Computed values

r2SCAN with HSE06 band edges predicts that an interstitial H atom in Ba2Bi2O7 (Imma) (in equilibrium with the host's decomposition products) has a defect formation energy E^f for a mid-gap Fermi level of -0.61 eV.